Computed values

A Ga atom (bonded to 5 O at 1.86 to 2.04 Å) (the lower in coupling of 2 such) in amorphous Ga-Zn oxide (Ga:Zn = 5:1) (defect-free, quenched sample 8) was studied in r2SCAN with semicore states (remark: such values missed their lab check; a learned potential made the glass; the sign means little, as η is near 1), where its gallium-71 quadrupolar coupling C_Q equals -18.0 MHz.
A Ga atom (neighbours O at 1.86, 1.90, 1.90, 1.91 and 2.05 Å; nearest metal Ga at 2.67 Å; 2.1 Å from the defect) at an O vacancy (charge +2; the missing O was bonded to 3 Ga; nearest metals Ga at 2.1 Å, Ga at 2.5 Å, Ga at 2.8 Å, Ga at 3.1 Å and Ga at 3.2 Å) in amorphous In-Ga oxide (In:Ga = 1:5) was studied in LAK on r2SCAN geometries (remark: such values missed their lab check; a learned potential made the glass), where its gallium-71 quadrupolar coupling C_Q equals 25.1 MHz and its EFG asymmetry parameter η equals 0.84.
Within HSE06 on r2SCAN geometries, a Ga atom (bonded to 5 O; 3.69 Å from the defect) at interstitial H (charge +1; as a hydroxyl; nearest metals Zn at 2.5 Å, Ga at 2.6 Å, In at 2.6 Å, In at 2.7 Å and In at 2.7 Å) in amorphous indium gallium zinc oxide with an atomic ratio of In:Ga:Zn = 2:3:1 (remark: such values missed their lab check; a learned potential made the glass) is found to have a gallium-71 quadrupolar coupling C_Q of -14.5 MHz.
A Ga atom (with a share of the trapped electrons; neighbours O at 1.84, 1.96 and 1.97 Å; nearest metal Zn at 2.44 Å; 1.64 Å from the defect) at an O vacancy holding one H (charge -1; as H on metal; the missing O was bonded to 2 Ga and 2 Zn; nearest metals Ga at 1.6 Å, Zn at 1.7 Å, Zn at 2.0 Å, Ga at 2.5 Å and Zn at 3.4 Å) in amorphous InGaZnO4 (cooled at 3 K/ps) was studied in r²SCAN (remark: such values missed their lab check; a learned potential made the glass; it may ionize in a larger cell; metals trap two of the electrons, and in HSE06 such forms are almost never as stable as charge +1; the sign means little, as η is near 1), where its gallium-71 quadrupolar coupling C_Q equals 20.0 MHz and its EFG asymmetry parameter η equals 0.86.
Within LAK on r2SCAN geometries, a Ga atom (bonded to 6 O; 3.02 Å from the defect) at interstitial H (charge +1; as a hydroxyl; nearest metals Ga at 2.3 Å, Ga at 2.4 Å, Ga at 2.7 Å, Ga at 3.0 Å and Ga at 3.0 Å) in amorphous indium gallium zinc oxide with an atomic ratio of In:Ga:Zn = 1:4:1 (remark: such values missed their lab check; a learned potential made the glass) is found to have a gallium-71 quadrupolar coupling C_Q of -25.4 MHz.
Within r²SCAN, a Ga atom (bonded to 5 O; 3.68 Å from the defect) at interstitial H (charge -1; as H on metal; nearest metals Ga at 1.5 Å, Ga at 2.6 Å, Ga at 2.6 Å, Ga at 2.7 Å and Ga at 3.4 Å) in am-Ga2O3 (remark: such values missed their lab check; a learned potential made the glass; usually not the lowest form at this charge) is found to have a gallium-71 quadrupolar coupling C_Q of -12.6 MHz and an EFG asymmetry parameter η of 0.20.
Within HSE06 on r2SCAN geometries, a Ga atom (bonded to 5 O; to 4 O without the defect; 2.91 Å from the defect) at an O vacancy (charge +2; the missing O was bonded to 2 Ga and 1 Zn; nearest metals Zn at 2.2 Å, Ga at 2.9 Å, Ga at 3.4 Å, Ga at 3.4 Å and Zn at 3.4 Å) in non-crystalline Ga-Zn oxide of metal composition Ga:Zn = 2:1 (remark: such values missed their lab check; a learned potential made the glass; includes a lasting rearrangement of the glass) is found to have a gallium-71 quadrupolar coupling C_Q of 24.7 MHz.
Within r2SCAN with semicore states, a Ga atom (bonded to 4 O at 1.82 to 2.01 Å) in non-crystalline In-Ga oxide of metal composition In:Ga = 1:1 (defect-free, quenched sample 7) (remark: such values missed their lab check; a learned potential made the glass) is found to have a gallium-71 quadrupolar coupling C_Q of 25.8 MHz.
Within r²SCAN, a Ga atom (bonded to 4 O; 2.70 Å from the defect) at interstitial H (charge +1; as a hydroxyl; nearest metals Ga at 2.3 Å, In at 2.6 Å, In at 2.6 Å, Ga at 2.7 Å and Ga at 2.7 Å) in non-crystalline In-Ga oxide of metal composition In:Ga = 1:2 (remark: such values missed their lab check; a learned potential made the glass) is found to have a gallium-71 quadrupolar coupling C_Q of -14.1 MHz and an EFG asymmetry parameter η of 0.69.
Within LAK on r2SCAN geometries, a Ga atom (neighbours O at 1.80, 1.83, 1.84 and 1.99 Å; nearest metal In at 2.89 Å; 2.34 Å from the defect) at an O vacancy (charge +2; the missing O was bonded to 2 In and 1 Ga; nearest metals Ga at 2.3 Å, In at 2.5 Å, In at 2.6 Å, Zn at 2.9 Å and In at 3.1 Å) in amorphous In-Ga-Zn oxide (In:Ga:Zn = 3:2:1) (remark: such values missed their lab check; a learned potential made the glass) is found to have a gallium-71 quadrupolar coupling C_Q of 29.8 MHz and an EFG asymmetry parameter η of 0.35.
A Ga atom (bonded to 5 O; 3.73 Å from the defect) at interstitial H (charge -1; as H on metal; nearest metals Zn at 1.6 Å, Ga at 2.9 Å, Zn at 3.0 Å, Zn at 3.2 Å and Ga at 3.4 Å) in non-crystalline Ga-Zn oxide of metal composition Ga:Zn = 1:2 was studied in LAK on r2SCAN geometries (remark: such values missed their lab check; a learned potential made the glass; usually not the lowest form at this charge), where its gallium-71 quadrupolar coupling C_Q equals 20.7 MHz.
A Ga atom (bonded to 4 O; 3.41 Å from the defect) at an O vacancy holding two H (charge 0; as two H on metals; the missing O was bonded to 2 Ga and 1 Zn; nearest metals Ga at 1.8 Å, Ga at 1.9 Å, Zn at 2.4 Å, Zn at 2.6 Å and Ga at 3.4 Å) in non-crystalline Ga-Zn oxide of metal composition Ga:Zn = 1:1 was studied in r²SCAN (remark: such values missed their lab check; a learned potential made the glass; includes a lasting rearrangement of the glass), where its gallium-71 quadrupolar coupling C_Q equals 23.4 MHz and its EFG asymmetry parameter η equals 0.53.